DFT results

- single Al atom adsorbed at the B step edge (triangular microfacet) of Pt(111): transition-state theory on PBEsol (remark: the same calculation in r2SCAN+rVV10 missed its lab check on barriers) hopping rate per path for step descent at 25 °C 970000 s⁻¹, hopping rate per path for step descent at 100 °C 2.1e+07 s⁻¹, hopping rate per path for step descent at 250 °C 7e+08 s⁻¹, hopping rate per path for step descent at 400 °C 4.9e+09 s⁻¹
- stepped Al(100) surface with a single Pd adatom at a close-packed step: transition-state theory on RPBE with r2SCAN+rVV10's prefactor (remark: the same calculation in r2SCAN+rVV10 missed its lab check on barriers) hopping rate per path for step descent at 25 °C 9.9e-07 s⁻¹, hopping rate per path for step descent at 100 °C 0.0052 s⁻¹, hopping rate per path for step descent at 250 °C 90 s⁻¹, hopping rate per path for step descent at 400 °C 20000 s⁻¹
- stepped Au(100) surface with a single Pt adatom at a close-packed step: transition-state theory on r2SCAN+rVV10 (remark: this method missed its lab check on barriers; the search for paths was incomplete; the adatom is metastable, as it's lower once it enters or rearranges the surface; a saddle lies slightly off the traced path) hopping rate per path for step descent at 25 °C 3.3e-14 s⁻¹, hopping rate per path for step descent at 100 °C 5.2e-09 s⁻¹, hopping rate per path for step descent at 250 °C 0.0044 s⁻¹, hopping rate per path for step descent at 400 °C 8.5 s⁻¹
- single Sb atom adsorbed at the B step edge (triangular microfacet) of Ag(111): transition-state theory on r2SCAN+rVV10 (remark: this method missed its lab check on barriers) hopping rate per path for step descent at 25 °C 6.3 s⁻¹, hopping rate per path for step descent at 100 °C 1300 s⁻¹, hopping rate per path for step descent at 250 °C 530000 s⁻¹, hopping rate per path for step descent at 400 °C 1.5e+07 s⁻¹